Calculated properties

transition-state theory on rev-vdW-DF2//r2SCAN+rVV10 run on a-HfO2 with a surface OH coverage of 6.7 per nm², HfCl4 adsorbed on a full inhibitor layer of aniline (bound by aniline + OH* → C6H6N* + H2O; 4.2 per nm²), less one molecule per cell,, 1.19 nm² periodic slab model (remark: not checked against measurements; it binds more strongly between the inhibitors; one patch of a glass that a learned potential made; rates may be too high at low temperature; with estimated vibrations) finished: Ea(molecular desorption, 250 °C) in the Arrhenius rate law = 0.56 eV, log10 k_des (k_des in s⁻¹) for desorption of the intact molecule at 150 °C = 11.6, log10 k_des (k_des in s⁻¹) for desorption of the intact molecule at 250 °C = 12.8
transition-state theory on ωB97M-V//r2SCAN+rVV10 run on (101) face of α-cristobalite (SiO2) bearing 4.9 silicon–hydrogen bonds per square nanometer, (1-ethyl-1,4-cyclohexadiene)(ethylbenzene)ruthenium adsorbed, 1.63 nm² periodic slab model (remark: not checked against measurements) finished: Ea(molecular desorption, 250 °C) in the Arrhenius rate law = 0.64 eV, log10 k_des (k_des in s⁻¹) for desorption of the intact molecule at 150 °C = 10.1, log10 k_des (k_des in s⁻¹) for desorption of the intact molecule at 250 °C = 11.5, log10 k_des (k_des in s⁻¹) for desorption of the intact molecule at 350 °C = 12.5
transition-state theory on optB88-vdW//r2SCAN+rVV10 run on (111)-oriented TiN terminated by a full monolayer of NH instead of the next plane of nitrogen, tetrakis(ethylmethylamido)hafnium adsorbed, 1.47 nm² periodic slab model (remark: not checked against measurements) finished: Ea(molecular desorption, 250 °C) in the Arrhenius rate law = 1.07 eV, log10 k_des (k_des in s⁻¹) for desorption of the intact molecule at 150 °C = 7.0, log10 k_des (k_des in s⁻¹) for desorption of the intact molecule at 250 °C = 9.5, log10 k_des (k_des in s⁻¹) for desorption of the intact molecule at 350 °C = 11.1, log10 k_des (k_des in s⁻¹) for desorption of the intact molecule at 450 °C = 12.3
transition-state theory on ωB97M-V//r2SCAN+rVV10 run on amorphous Si3N4 with 4.3 NH2 and 4.3 NH per 100 Å² of surface, HfCl4 adsorbed on a full inhibitor layer of pinacolborane (bound by HBpin + H* → BC6H12O2* + H2; 1.7 per nm²), 1.16 nm² periodic slab model (remark: not checked against measurements; one patch of a glass that a learned potential made; the slab has a lower form; with estimated vibrations) finished: Ea(molecular desorption, 250 °C) in the Arrhenius rate law = 1.96 eV, log10 k_des (k_des in s⁻¹) for desorption of the intact molecule at 150 °C = -5.0, log10 k_des (k_des in s⁻¹) for desorption of the intact molecule at 250 °C = -0.5, log10 k_des (k_des in s⁻¹) for desorption of the intact molecule at 350 °C = 2.5
transition-state theory on r2SCAN+rVV10 run on disordered RuO2 layer on Ru(0001), with 3.8 OH per nm² (a model of ruthenium's native oxide), tris(acetylacetonato)ruthenium adsorbed, 1.57 nm² cell (remark: not checked against measurements; one patch of a glass that a learned potential made) finished: Ea(molecular desorption, 250 °C) in the Arrhenius rate law = 1.76 eV, log₁₀ of the Arrhenius prefactor for desorption of the intact molecule, in s⁻¹, at 250 °C = 21.3, log10 k_des (k_des in s⁻¹) for desorption of the intact molecule at 150 °C = 0.4, log10 k_des (k_des in s⁻¹) for desorption of the intact molecule at 250 °C = 4.4, log10 k_des (k_des in s⁻¹) for desorption of the intact molecule at 350 °C = 7.1, log10 k_des (k_des in s⁻¹) for desorption of the intact molecule at 450 °C = 9.0
transition-state theory on optB88-vdW//r2SCAN+rVV10 run on (0001)-oriented Ru with a (2×2) superstructure of hcp-bound O (one O per four surface Ru atoms), HfCl4 adsorbed on a full inhibitor layer of aniline (bound by aniline → C6H6N* + ½ H2; 4.0 per nm²), less one molecule per cell,, 1.76 nm² periodic slab model (remark: not checked against measurements; with estimated vibrations) finished: Ea(molecular desorption, 250 °C) in the Arrhenius rate law = 1.98 eV, log10 k_des (k_des in s⁻¹) for desorption of the intact molecule at 150 °C = -6.4, log10 k_des (k_des in s⁻¹) for desorption of the intact molecule at 250 °C = -1.9, log10 k_des (k_des in s⁻¹) for desorption of the intact molecule at 350 °C = 1.2
transition-state theory on r2SCAN+rVV10 run on hydroxyl-covered wurtzite ZnO(0001) (bridging OH coverage 5.6 nm⁻²), MoO2Cl2 adsorbed on a full inhibitor layer of (dimethylamino)trimethylsilane (bound by SiMe3(NMe2) + H* → SiC3H9* + C2H7N; 2.8 per nm²), less one molecule per cell,, 1.44 nm² periodic slab model (remark: not checked against measurements; the polar slab has an unscreened field; with estimated vibrations) finished: Ea(molecular desorption, 400 °C) in the Arrhenius rate law = 2.30 eV, log₁₀ of the Arrhenius prefactor for desorption of the intact molecule, in s⁻¹, at 400 °C = 18.6, log10 k_des (k_des in s⁻¹) for desorption of the intact molecule at 250 °C = -3.6, log10 k_des (k_des in s⁻¹) for desorption of the intact molecule at 400 °C = 1.4, log10 k_des (k_des in s⁻¹) for desorption of the intact molecule at 550 °C = 4.5
transition-state theory on r2SCAN+rVV10 run on bare W(110), MoO2Br2 adsorbed on a full inhibitor layer of (dimethylamino)trimethylsilane (bound by SiMe3(NMe2) → SiC5H14N* + ½ H2; 2.0 per nm²), 1.48 nm² cell (remark: not checked against measurements; with estimated vibrations) finished: Ea(molecular desorption, 400 °C) in the Arrhenius rate law = 4.60 eV, log₁₀ of the Arrhenius prefactor for desorption of the intact molecule, in s⁻¹, at 400 °C = 19.1, log10 k_des (k_des in s⁻¹) for desorption of the intact molecule at 250 °C = -25.2, log10 k_des (k_des in s⁻¹) for desorption of the intact molecule at 400 °C = -15.3, log10 k_des (k_des in s⁻¹) for desorption of the intact molecule at 550 °C = -9.1
transition-state theory on HSE06-D3(BJ)//r2SCAN+rVV10 run on amorphous MoO3 with 4.1 OH/nm² (model of the native oxide on Mo), bis(ethylcyclopentadienyl)ruthenium adsorbed on a full inhibitor layer of butanethiol (bound by BuSH + OH* → C4H9S* + H2O; 4.1 per nm²), less one molecule per cell,, 1.46 nm² periodic slab model (remark: not checked against measurements; one patch of a glass that a learned potential made; with estimated vibrations) finished: Ea(molecular desorption, 250 °C) in the Arrhenius rate law = 0.72 eV, log10 k_des (k_des in s⁻¹) for desorption of the intact molecule at 150 °C = 9.6, log10 k_des (k_des in s⁻¹) for desorption of the intact molecule at 250 °C = 11.3, log10 k_des (k_des in s⁻¹) for desorption of the intact molecule at 350 °C = 12.4
transition-state theory on r2SCAN+rVV10 run on bare Cu(111), tricarbonyl(trimethylenemethane)ruthenium adsorbed on a full inhibitor layer of butyl(dimethylamino)dimethylsilane (bound by SiMe2(nBu)(NMe2) → SiC8H20N* + ½ H2; 1.3 per nm²), less one molecule per cell,, 1.48 nm² cell (remark: not checked against measurements; with estimated vibrations) finished: Ea(molecular desorption, 250 °C) in the Arrhenius rate law = 1.19 eV, log₁₀ of the Arrhenius prefactor for desorption of the intact molecule, in s⁻¹, at 250 °C = 18.1, log10 k_des (k_des in s⁻¹) for desorption of the intact molecule at 150 °C = 3.8, log10 k_des (k_des in s⁻¹) for desorption of the intact molecule at 250 °C = 6.6, log10 k_des (k_des in s⁻¹) for desorption of the intact molecule at 350 °C = 8.4
transition-state theory on r2SCAN+rVV10 run on w-CoO(0001) with a bridging OH density of 5.7 × 10¹⁴ cm⁻² (Co native oxide model), bis(ethylbenzene)molybdenum adsorbed, 1.40 nm² periodic slab model (remark: not checked against measurements) finished: Ea(molecular desorption, 250 °C) in the Arrhenius rate law = 1.01 eV, log₁₀ of the Arrhenius prefactor for desorption of the intact molecule, in s⁻¹, at 250 °C = 18.3, log10 k_des (k_des in s⁻¹) for desorption of the intact molecule at 150 °C = 6.3, log10 k_des (k_des in s⁻¹) for desorption of the intact molecule at 250 °C = 8.6, log10 k_des (k_des in s⁻¹) for desorption of the intact molecule at 350 °C = 10.1, log10 k_des (k_des in s⁻¹) for desorption of the intact molecule at 450 °C = 11.2
transition-state theory on r2SCAN+rVV10 run on hydroxylated hexagonal La2O3(0001), with 10.0 OH per nm², HfCl4 adsorbed on a full inhibitor layer of aniline (bound by aniline + OH* → C6H6N* + H2O; 3.3 per nm²), 1.20 nm² cell (remark: not checked against measurements; the slab has a lower form; the surface has many forms, and lower ones may exist; with estimated vibrations) finished: Ea(molecular desorption, 250 °C) in the Arrhenius rate law = 0.71 eV, log₁₀ of the Arrhenius prefactor for desorption of the intact molecule, in s⁻¹, at 250 °C = 19.2, log10 k_des (k_des in s⁻¹) for desorption of the intact molecule at 150 °C = 10.8, log10 k_des (k_des in s⁻¹) for desorption of the intact molecule at 250 °C = 12.4
transition-state theory on rev-vdW-DF2//r2SCAN+rVV10 run on bare TiC(100), tricarbonyl(2,3-dimethylbutadiene)ruthenium adsorbed, 1.21 nm² cell (remark: not checked against measurements) finished: Ea(molecular desorption, 250 °C) in the Arrhenius rate law = 1.70 eV, log10 k_des (k_des in s⁻¹) for desorption of the intact molecule at 150 °C = 1.1, log10 k_des (k_des in s⁻¹) for desorption of the intact molecule at 250 °C = 5.0, log10 k_des (k_des in s⁻¹) for desorption of the intact molecule at 350 °C = 7.6, log10 k_des (k_des in s⁻¹) for desorption of the intact molecule at 450 °C = 9.5
transition-state theory on ωB97M-V//r2SCAN+rVV10 run on amorphous Ta2O5 with 4.7 OH per nm², carrying the product of O-H* + Mo(NMe2)4 → O-Mo(NMe2)3* + HNMe2 (with further changes of bonds), H2 adsorbed, 1.27 nm² periodic slab model (remark: not checked against measurements; one patch of a glass that a learned potential made; the precursor's own reaction is doubtful; the slab has a lower form) finished: Ea(molecular desorption, 250 °C) in the Arrhenius rate law = 0.06 eV, log10 k_des (k_des in s⁻¹) for desorption of the intact molecule at 150 °C = 12.7, log10 k_des (k_des in s⁻¹) for desorption of the intact molecule at 250 °C = 12.9, log10 k_des (k_des in s⁻¹) for desorption of the intact molecule at 350 °C = 13.0, log10 k_des (k_des in s⁻¹) for desorption of the intact molecule at 450 °C = 13.0
transition-state theory on rev-vdW-DF2//r2SCAN+rVV10 run on clean molybdenum (110) surface, AlCl3 adsorbed on a full inhibitor layer of (dimethylamino)trimethylsilane (bound by SiMe3(NMe2) → SiC5H14N* + ½ H2; 2.0 per nm²), less one molecule per cell,, 1.54 nm² periodic slab model (remark: not checked against measurements; with estimated vibrations) finished: Ea(molecular desorption, 250 °C) in the Arrhenius rate law = 2.79 eV, log10 k_des (k_des in s⁻¹) for desorption of the intact molecule at 150 °C = -16.3, log10 k_des (k_des in s⁻¹) for desorption of the intact molecule at 250 °C = -9.9, log10 k_des (k_des in s⁻¹) for desorption of the intact molecule at 350 °C = -5.7
transition-state theory on rev-vdW-DF2//r2SCAN+rVV10 run on clean c-TaN(100), distorted, dichlorobis(cyclopentadienyl)hafnium adsorbed, 1.54 nm² periodic slab model (remark: not checked against measurements; a structure isn't fully relaxed; its electronic state is in doubt; the ideal slab's distortion is peculiar to this cell) finished: Ea(molecular desorption, 250 °C) in the Arrhenius rate law = 2.12 eV, log10 k_des (k_des in s⁻¹) for desorption of the intact molecule at 150 °C = -6.6, log10 k_des (k_des in s⁻¹) for desorption of the intact molecule at 250 °C = -1.8, log10 k_des (k_des in s⁻¹) for desorption of the intact molecule at 350 °C = 1.5, log10 k_des (k_des in s⁻¹) for desorption of the intact molecule at 450 °C = 3.8